Calculations on the gas-phase dissociation MgCl(OiPr)⁻ → Mg(OiPr)⁻ + Cl with ωB97M-V//ωB97X-D3(BJ) (remark: not checked against measurements) yield a dissociation energy (T = 0 K) of 4.19 eV.
With ωB97M-V//ωB97X-D3(BJ), we obtain for the gas-phase dissociation RuCpH⁻ → RuCp + H⁻ (remark: not checked against measurements; a ground state's spin is unsure) a dissociation energy (T = 0 K) of 2.95 eV.
Calculations on the gas-phase dissociation GaMe(OH)⁻ → GaMe + OH⁻ with ωB97M-V//ωB97X-D3(BJ) (remark: not checked against measurements) yield a dissociation energy (T = 0 K) of 2.49 eV.
With ωB97M-V//ωB97X-D3(BJ), we obtain for the gas-phase dissociation HfCp2Me⁺ → HfCpMe + Cp⁺ (remark: not checked against measurements; spin-contaminated) a dissociation energy (T = 0 K) of 7.44 eV.
Calculations on the gas-phase dissociation n-C4F9⁻ → C2F5 + C2F4⁻ (parent molecule: nonafluorobutyl radical) with ωB97M-V//ωB97X-D3(BJ) (remark: not checked against measurements) yield a dissociation energy (T = 0 K) of 3.75 eV.
Calculations on the fragmentation pathway [C$_2$H]⁺ → C2 + [H]⁺ (gas phase) (parent molecule: ethynyl radical) with ωB97M-V//ωB97X-D3(BJ) (remark: not checked against measurements) yield a dissociation energy (T = 0 K) of 6.97 eV.
Calculations on the gas-phase dissociation Ti(tBu)Cl3⁻ → TiCl3⁻ + tBu with ωB97M-V//ωB97X-D3(BJ) (remark: not checked against measurements) yield a dissociation energy (T = 0 K) of 2.04 eV.
With ωB97M-V//ωB97X-D3(BJ), we obtain for the gas-phase dissociation Ir(C4H6)⁻ → Ir⁻ + 1,3-C4H6 (ligand: butadiene) (remark: not checked against measurements) a dissociation energy (T = 0 K) of 1.67 eV.
With ωB97M-V//ωB97X-D3(BJ), we obtain for the gas-phase fragmentation reaction [Si(SiH$_3$)Cl$_2$]⁺ → [SiH$_3$]⁺ + SiCl$_2$ (remark: not checked against measurements) a dissociation energy (T = 0 K) of 2.23 eV.
With ωB97M-V//ωB97X-D3(BJ), we obtain for the gas-phase dissociation Ga(O2CH)⁻ (rearranged) → Ga⁻ + O2CH (remark: not checked against measurements; an atom's spin-orbit lowering may be too small) a dissociation energy (T = 0 K) of 4.69 eV.
Calculations on the gas-phase dissociation Ga(SMe)3⁻ → Ga(SMe)2⁻ + SMe with ωB97M-V//ωB97X-D3(BJ) (remark: not checked against measurements) yield a dissociation energy (T = 0 K) of 1.88 eV.
Calculations on the gas-phase dissociation COI2⁻ → CI2⁻ + O with ωB97M-V//ωB97X-D3(BJ) (remark: not checked against measurements) yield a dissociation energy (T = 0 K) of 7.68 eV.